Simulation summary

HfCoNi2 [P4/mmm]; r2SCAN + SOC; Hf orbital moment for magnetization along the c axis -0.012 μB; orbital moment μ_L of Hf with magnetisation parallel to [110] -0.008 μB; orbital moment μ_L of Co with magnetisation parallel to [110] 0.040 μB; orbital moment μ_L of Ni with magnetisation parallel to [110] 0.011 μB
La2AuZn7 [P-4m2], 197Au Mössbauer spectrum; DFT (r2SCAN); quadrupolar splitting for Au 0.21 mm/s
MoFe2P12 [Pbcn], V_{P} center, 8d site (0.17, 0.02, 0.8); hybrid DFT (HSE06) (remark: further charges may be stable); transition level ε(0/-1) measured from the VBM 0.43 eV; transition level ε(0/-1) measured down from the CBM 0.21 eV
Ta2NiS5 [Cmcm], electrons; HSE06 + SOC; thermopower S with 1e+18 carriers/cm³ at 900 K 15 μV/K
SrFeF5 [C2/c]; r2SCAN + SOC; magnetic anisotropy energy density 0.068 MJ/m³; magnetocrystalline anisotropy (MCA) 0.047 meV per magnetic atom
NiBi3 [Pnma]; r2SCAN+rVV10; universal anisotropy factor A_U 0.25
Ba2Ni2Zn [C2/m]; r2SCAN+rVV10; total magnetic moment per atom 0.00 μB/atom
Mg3Ir2Al [Fd-3m]; DFT (r2SCAN); principal EFG component V_zz at the Ir site -13.8 ×10²¹ V/m²; asymmetry parameter η of the Ir EFG tensor 0.00
Sr2CaBN3 [P4/mmm]; r2SCAN + SOC; 600 K intrinsic carrier concentration 4.4e+14 cm⁻³
SrScRuO6 [P312]; DFT (r2SCAN); square root of the per-axis mean-square displacement (MSD) of Sr at 298 K 0.103 Å; square root of the per-axis mean-square displacement (MSD) of Sc at 298 K 0.111 Å; square root of the per-axis mean-square displacement (MSD) of Ru at 298 K 0.086 Å; square root of the per-axis mean-square displacement (MSD) of O at 298 K 0.112 Å
Fe2Pd4Pt3 [C2/m]; r2SCAN + SOC; m_orb(Fe) for M ∥ b 0.066 μB; Fe orbital moment for magnetization along [−0.20 0 1] 0.076 μB
amorphous Fe68B16Ta16; DFT (r2SCAN) (remark: a learned potential made the glass; the density missed its lab check); Young's modulus of elasticity 148.405 GPa; mean coordination by solid-angle shells 12.230; mean bond length by solid-angle shells 2.56 Å